{"formula": "Sc₃RhCo₂Ge₃", "sg": "No. 38", "case": "(010) face, 11.0 Å thin film", "xc": "HSE06", "remark": "doubtful: it includes the strain energy of another functional's geometry", "surface energy [J m⁻²]": 2.19}
{"formula": "L21 TiMn₂Al", "case": "(110) face, 6.2 Å thin film", "xc": "PBEsol", "remark": "doubtful", "surface energy [J m⁻²]": 2.55}
{"formula": "ZrRuPdGa", "sg": "No. 119", "case": "(100) face, 4.2 Å thin film", "xc": "HSEsol", "remark": "doubtful: it includes the strain energy of another functional's geometry", "surface energy [J m⁻²]": 1.93}
{"formula": "Cs₃RbNa₂As₂", "sg": "No. 156", "case": "(11-20) face, 8.1 Å thin film", "xc": "PBEsol", "surface energy [J m⁻²]": 0.28}
{"formula": "MgCdZnSe3", "sg": "Imm2", "case": "(010) surface, 4.2 Å film", "xc": "HSE06", "surface energy [J m⁻²]": 0.31}
{"formula": "In₈Se", "sg": "No. 139", "case": "(100) face, 11.3 Å thin film", "xc": "PET-OMAD-S (machine-learned potential)", "surface energy [J m⁻²]": 0.43}
{"formula": "Fe₃Ni₂", "sg": "No. 53", "case": "(100) face, 8.0 Å thin film", "xc": "r2SCAN+rVV10", "remark": "doubtful: it includes the strain energy of another functional's geometry", "surface energy [J m⁻²]": 2.64}
{"formula": "Ba2Pt6GaAs", "sg": "R-3m", "case": "(11-20) surface, 13.4 Å film", "xc": "PBEsol", "surface energy [J m⁻²]": 1.01}
{"formula": "NbNi", "sg": "No. 123", "case": "(101) face, 13.2 Å thin film", "xc": "WC", "remark": "doubtful: it includes the strain energy of another functional's geometry", "surface energy [J m⁻²]": 2.44}
{"formula": "PtAgCu2", "sg": "P4/mmm", "case": "(110) surface, 7.9 Å film", "xc": "PBEsol", "surface energy [J m⁻²]": 1.74}
{"formula": "CaPtGe", "sg": "No. 189", "case": "(10-10) face, 18.2 Å thin film", "xc": "vdW-DF2", "remark": "doubtful: it includes the strain energy of another functional's geometry", "surface energy [J m⁻²]": 0.74}
{"formula": "SrPt₂SnAs", "sg": "No. 11", "case": "(010) face, 6.7 Å thin film", "xc": "HSE06", "remark": "doubtful: it includes the strain energy of another functional's geometry", "surface energy [J m⁻²]": 0.80}
{"formula": "orthogersdorffite (NiAsS)", "case": "(100) face, 8.4 Å thin film", "xc": "r2SCAN+SOC", "remark": "doubtful: it includes the strain energy of another functional's geometry", "surface energy [J m⁻²]": 0.47}
{"formula": "CaMnRuGe₂", "sg": "No. 119", "case": "(100) face, 6.0 Å thin film", "xc": "r2SCAN", "remark": "doubtful: it includes the strain energy of another functional's geometry", "surface energy [J m⁻²]": 1.53}
{"formula": "Cu₂HfP₂", "sg": "No. 164", "case": "(11-20) face, 9.4 Å thin film", "xc": "r2SCAN", "surface energy [J m⁻²]": 1.29}
{"formula": "Au2Ga5", "sg": "C2/c", "case": "(001) surface, 4.9 Å film", "xc": "PBEsol+D3(BJ)", "remark": "doubtful: it includes the strain energy of another functional's geometry", "surface energy [J m⁻²]": 1.18}
{"formula": "HfZrAg₂", "sg": "No. 99", "case": "(110) face, 12.1 Å thin film", "xc": "HSE06", "remark": "doubtful: it includes the strain energy of another functional's geometry", "surface energy [J m⁻²]": 1.68}
{"formula": "Ag₄CuIn", "sg": "No. 38", "case": "(010) face, 7.4 Å thin film", "xc": "r2SCAN", "surface energy [J m⁻²]": 0.88}
{"formula": "LaPtAs", "sg": "No. 109", "case": "(110) face, 7.4 Å thin film", "xc": "r2SCAN+SOC", "remark": "doubtful: it includes the strain energy of another functional's geometry", "surface energy [J m⁻²]": 1.03}
{"formula": "MgTiO3", "sg": "P-1", "case": "(001) surface, 10.1 Å film", "xc": "PBEsol", "surface energy [J m⁻²]": 0.65}
{"formula": "AgH₃NBr", "sg": "No. 11", "case": "(010) face, 5.9 Å thin film", "xc": "rev-vdW-DF2", "remark": "doubtful: it includes the strain energy of another functional's geometry", "surface energy [J m⁻²]": 0.18}
{"formula": "RhCoCu₂Al₆", "sg": "No. 156", "case": "(11-20) face, 8.1 Å thin film", "xc": "HSE06", "remark": "doubtful: it includes the strain energy of another functional's geometry", "surface energy [J m⁻²]": 1.61}
{"formula": "Co₄CuGa₅", "sg": "No. 123", "case": "(110) face, 6.0 Å thin film", "xc": "r2SCAN+rVV10", "remark": "doubtful: it includes the strain energy of another functional's geometry", "surface energy [J m⁻²]": 1.69}
{"formula": "LaPdCuSn2", "sg": "P21/m", "case": "(010) surface, 8.9 Å film", "xc": "PET-OMat-S (machine-learned potential)", "surface energy [J m⁻²]": 0.87}
{"formula": "Nb2Ir2In", "sg": "P4/mbm", "case": "(101) surface, 9.6 Å film", "xc": "PBEsol", "surface energy [J m⁻²]": 2.38}
{"formula": "VAl₅", "sg": "No. 182", "case": "(10-10) face, 4.2 Å thin film", "xc": "r2SCAN", "surface energy [J m⁻²]": 1.61}
{"formula": "CaPt2In", "sg": "P63/mmc", "case": "(10-10) surface, 7.9 Å film", "xc": "HSE06", "remark": "doubtful: it includes the strain energy of another functional's geometry", "surface energy [J m⁻²]": 1.24}
{"formula": "KCdSbCl₆", "sg": "No. 149", "case": "(11-20) face, 10.3 Å thin film", "xc": "HSE06", "surface energy [J m⁻²]": 0.11}
{"formula": "Mg5In2Sn2", "sg": "C2/m", "case": "(001) surface, 12.4 Å film", "xc": "HSE06", "remark": "doubtful: it includes the strain energy of another functional's geometry", "surface energy [J m⁻²]": 0.58}
{"formula": "CrRuIrGa", "sg": "F-43m", "case": "(110) surface, 8.4 Å film", "xc": "PBEsol", "remark": "not the ground state", "surface energy [J m⁻²]": 2.45}
{"formula": "Ta3Nb2VC6", "sg": "C2/m", "case": "(010) surface, 14.0 Å film", "xc": "HSE06", "remark": "doubtful: it includes the strain energy of another functional's geometry", "surface energy [J m⁻²]": 3.43}
{"formula": "BaCuSbSe3", "sg": "P21/m", "case": "(010) surface, 4.1 Å film", "xc": "MACE-MPA-0 (machine-learned potential)", "surface energy [J m⁻²]": 0.28}